Simulation summary

r2SCAN+rVV10 gives AuSn₃Te₄ (R3m, no. 160) a tellurium 5s band centre (filled states only, Fermi level at zero) of -11.44 eV, a number of electrons in occupied 5p states per Te atom of 4.3 and a tellurium 5p band centre (filled states only, Fermi level at zero) of -2.95 eV. r2SCAN+rVV10 gives CsCuAm₂S₄ (Cmcm, no. 63) an americium 5f band centre (filled states only, Fermi level at zero) of -0.70 eV, a number of electrons in occupied 3p states per S atom of 4.6 and a sulfur 3p band centre (filled states only, Fermi level at zero) of -3.02 eV. r2SCAN+rVV10 gives Tl3AsPo3 (R3m) an arsenic 4p band centre (filled states only, Fermi level at zero) of -3.53 eV, a number of electrons in occupied 6p states per Po atom of 4.1 and a polonium 6p band centre (filled states only, Fermi level at zero) of -2.27 eV. r2SCAN+rVV10 predicts that MnIn2SbSe6 (C2/c) has an antimony 5s band centre (filled states only, Fermi level at zero) of -8.42 eV, a number of electrons in occupied 5p states per Sb atom of 2.4, a number of electrons in occupied 4p states per Se atom of 4.6 and a selenium 4p band centre (filled states only, Fermi level at zero) of -2.75 eV. r2SCAN+rVV10 predicts that KNp2Se6 (Immm) has a selenium 4p band centre (filled states only, Fermi level at zero) of -2.91 eV. r2SCAN+rVV10 gives Pu₃I₇Cl (P3m1, no. 156) a chlorine 3p band centre (filled states only, Fermi level at zero) of -5.71 eV. r2SCAN+rVV10 gives La₄AsP₂Te (P2/m, no. 10) a tellurium 5p band centre (filled states only, Fermi level at zero) of -3.57 eV. r2SCAN+rVV10 predicts that La₆As₃P₂Te (C2/m, no. 12) has a tellurium 5p band centre (filled states only, Fermi level at zero) of -3.58 eV.